Calculations on V5WFe4 (P4/mmm) with rVV10 yield a C44 of 65.35 GPa, a highest spin moment of any atom of 1.050 μB, a spin-orbit-induced magnetic anisotropy energy (positive for an easy axis) of -0.002 meV per atom, a Ku of -0.028 MJ/m³, a mL (most magnetic element) of 0.023 μB and a Poisson's ratio (Voigt–Reuss–Hill average) of 0.350.
With HSE06, we obtain for W4Mo3 (R-3m) an E_f of 0.0 eV per atom.